DFT results

At the AMSET (on r2SCAN's bands) level, CaBiSe2Br (space group C2/m) (wavelength: 355, thickness: 2000, diameter: 80, bias: 5, gap: HSE06, bands: semilocal, electron mobility: 30) (remark: with an input set by hand) shows a hole drift mobility in the photodiode of 2.0 cm2/V·s.

According to r2SCAN, with independent particles, tetragonal LiFeP (space group P4/nmm) has an optical constant k of the film at 193 nm of 1.61, a n$_{film}$(193 nm) of 1.83 and a layer thickness d (OD = 3, λ = 193 nm) of 66 nm.